DFT results

r²SCAN+rVV10//rev-vdW-DF2 predicts that the dissociation of adsorbed CH3OH into adsorbed CH2OH and H on Rh(211) at an EtCp precoverage of 1.7 nm⁻² (surface cell area 1.78 nm²) (remark: the same calculation in rev-vdW-DF2 missed its lab check on clean surfaces' barriers; the slab's lower magnetic state isn't used) has a transition-state energy relative to the adsorbed reactant of 0.50 eV and an Ea,rev (from separately adsorbed products) of 0.87 eV.

RPBE//rev-vdW-DF2 gives the reaction Ru(EtCp)2* → Ru(cyclo[C(CHCH3)CHCHCHCH])(EtCp)* + H* on Al-terminated RuAl(100) precovered with 6.2 CH3 per nm² (surface cell area 1.61 nm²) (remark: the reactant is unbound in this method, so this means little) a transition-state energy relative to the adsorbed reactant of 1.68 eV.

optB88-vdW//rev-vdW-DF2 predicts that the reaction HCOOH* → COOH* + H* on Mo(321) precovered with 2.4 (Cp) per nm² (1.67 nm² cell) (remark: the same calculation in rev-vdW-DF2 missed its lab check on clean surfaces' barriers; the layer has a lower arrangement that the search missed; the barrier may be far too high, as the path may not begin at the reactant's lowest pose) has a transition-state energy relative to the adsorbed reactant of 0.79 eV and an Ea,rev (from separately adsorbed products) of 1.00 eV.

RPBE//rev-vdW-DF2 gives (CH3)2NNH2* dissociation into N(CH3)2* and NH2* on Ir(111) with 2.9 preadsorbed PF3 per nm² (surface cell area 1.03 nm²) a transition-state energy relative to the adsorbed reactant of 0.25 eV and a difference in gas-referenced transition-state energy between the covered and clean surfaces (covered − clean) of 0.13 eV.

r²SCAN+rVV10//rev-vdW-DF2 predicts that the reaction cyclo[C(CHC)CCCHCH]* → cyclo[CCCCHCH]* + CHC* on Ru(10-15) precovered with 8.9 O per nm² (surface cell area 1.35 nm²) (remark: the same calculation in rev-vdW-DF2 missed its lab check on clean surfaces' barriers; the layer rearranges into a higher form than its reference, and a lower one may exist; the search may have missed a lower arrangement of the layer) has a transition-state energy relative to the adsorbed reactant of 1.57 eV, an Ea,rev (from separately adsorbed products) of 0.56 eV and a difference in gas-referenced transition-state energy between the covered and clean surfaces (covered − clean) of 2.35 eV.